Simulation summary

At the DFT-HSE06 level, Cu2SnBr6 [P21/c, no. 14] shows a calculated direct band gap of 1.29 eV.
According to DFT-HSE06, Na2TiOS2 [P21/c] has a calculated direct band gap of 3.66 eV.
According to DFT-HSE06, GaTeBr [Pnnm, no. 58] has a calculated direct band gap of 2.92 eV.
According to DFT-HSE06, pyrochlore Lu2Ti2O7 has a calculated direct band gap of 4.47 eV, a calculated band gap with SOC of 4.43 eV, a theoretical density of 7.42 g/cm3 and an energy above the lowest-energy combination of other phases of 21 meV/atom. In the lab, it shows a density of 7290 kg/m³.
According to DFT-HSE06, ZnBe2S3 [Cc, no. 9] has a calculated direct band gap of 4.36 eV.
According to DFT-r2SCAN, Ti(SO3)2 [P-3, no. 147] (no spin) has a calculated direct band gap of 2.24 eV.
According to HSEsol, α-RbN3 [I4/mcm, no. 140] has a calculated direct band gap of 5.55 eV, a calculated band gap with SOC of 5.55 eV, a theoretical density of 2.90 g/cm3 and an energy above the lowest-energy combination of other phases of -86 meV/atom. When RbN3 (I4/mcm) is measured, the density is 2.79 g/cm³ (tetragonal, 298 K).
According to DFT-HSE06, C2N2S [Cmce] has a calculated direct band gap of 5.04 eV.